DFT results

Formula, Space group, System, Theory, Remark, Result
CuAg₃, P4/nmm, "Zn at the Ag position (ZnAg) (site 3 of 3), 1 out of 24", HSE06, -, density of states within about 0.4 eV of the Fermi energy 0.255 states/eV per atom
In₃Hf₁₀Sb₃, P6̄2m, "neutral interstitial C atom (Cᵢ), 32-atom supercell", N12, -, density of states within about 0.4 eV of the Fermi energy 0.636 states/eV per atom
CuRh₂Sr₃, R3̄c, "neutral Cu self-interstitial (Cuᵢ), 24-atom supercell", HSE06, -, density of states within about 0.4 eV of the Fermi energy 0.371 states/eV per atom
Pt₂La₂Ca, P4/mbm, "neutral Pt self-interstitial (Ptᵢ), 30-atom supercell", PBEsol, -, density of states within about 0.4 eV of the Fermi energy 0.740 states/eV per atom
GaCu₄P₁₀, R3m, "neutral Cu vacancy (VCu) (4-fold site), 30-atom supercell", r2SCAN, -, density of states within about 0.4 eV of the Fermi energy 0.420 states/eV per atom
Heusler GaMnCo₂, Fm3̄m, "Ni at the Mn position (NiMn), 1 out of 8", PBEsol, -, density of states within about 0.4 eV of the Fermi energy 0.727 states/eV per atom; spin polarization near the Fermi level 42.18 %; net μ_spin per cell 31.36 Bohr magnetons; maximum spin magnetic moment on a single atom 2.670 Bohr magnetons
Pt₄Mo₅, I4/mmm, -, r2SCAN, -, density of states within about 0.4 eV of the Fermi energy 0.790 states/eV per atom
WC-type TaN, -, "Ga at the Ta position (GaTa), 1 out of 18", PBEsol, -, density of states within about 0.4 eV of the Fermi energy 0.252 states/eV per atom
AlIn₂Mn₃, P2/m, -, r2SCAN, -, density of states within about 0.4 eV of the Fermi energy 0.576 states/eV per atom; spin polarization near the Fermi level -49.16 %; maximum spin magnetic moment on a single atom 3.681 Bohr magnetons
ZrHfCTe, P3̄m1, "neutral Te on the Hf site (TeHf), 32-atom supercell", optB88-vdW, -, density of states within about 0.4 eV of the Fermi energy 0.290 states/eV per atom
MoTi₂HfN₄, P3̄m1, -, r2SCAN+SOC, -, density of states within about 0.4 eV of the Fermi energy 0.446 states/eV per atom
Al₄Ga₃CuCa₂, C222, "Hg at the Ga position (HgGa) (5-fold site), 1 out of 9", PBEsol, -, density of states within about 0.4 eV of the Fermi energy 0.281 states/eV per atom
Te3As4, R-3m, -, LDA, doubtful, density of states within about 0.4 eV of the Fermi energy 0.244 states/eV per atom
CuTi₁₀Sb₅, C2, "neutral interstitial O atom (Oᵢ), 32-atom supercell", PBEsol, -, density of states within about 0.4 eV of the Fermi energy 0.869 states/eV per atom
Rh3Al4, R-3m, "neutral Rh vacancy (11-fold site), 28-atom cell", HISS, -, density of states within about 0.4 eV of the Fermi energy 0.275 states/eV per atom
Al₃Zr₁₂Sc, P4/mmm, "neutral Zr vacancy (VZr) (site 5 of 5), 32-atom supercell", r2SCAN+rVV10, -, density of states within about 0.4 eV of the Fermi energy 1.024 states/eV per atom
CoNbGe, Pnma, -, r2SCAN, -, density of states within about 0.4 eV of the Fermi energy 0.538 states/eV per atom
TlCuTiTe3, P-1, "neutral Tl-on-Te antisite (next to 3 Ti), 36-atom cell", PBEsol, -, density of states within about 0.4 eV of the Fermi energy 0.446 states/eV per atom
WPt6Cu, P4/mmm, -, r2SCAN, -, density of states within about 0.4 eV of the Fermi energy 0.666 states/eV per atom
MoNbSe₃Te, P3̄m1, "Bi at the Te position (BiTe), 1 out of 6", r2SCAN+SOC, -, density of states within about 0.4 eV of the Fermi energy 0.409 states/eV per atom
ordered TaW₁.₅Mo₁.₅, Pmm2, -, HSE06, -, density of states within about 0.4 eV of the Fermi energy 0.368 states/eV per atom
Co₃V, Pm3̄m, "Pd at the vanadium position (Pd_V), 1 out of 8", MS-PBEl, -, density of states within about 0.4 eV of the Fermi energy 0.927 states/eV per atom
cubic Laves phase Ir₂Sc, -, -, WC, -, density of states within about 0.4 eV of the Fermi energy 0.803 states/eV per atom
CuPt₇, Fm3̄m, "Zn at the Cu position (ZnCu), 1 out of 4", SCAN+rVV10, -, density of states within about 0.4 eV of the Fermi energy 1.006 states/eV per atom